Calculated properties

## Mn3FeAsSe3 (space group Cm)
DFT (r2SCAN) results
ΔEf: -0.60 eV per atom

## rhombohedral Al₃O₄F (space group R-3)
r2SCAN+rVV10 results
ΔEf: -3.43 eV per atom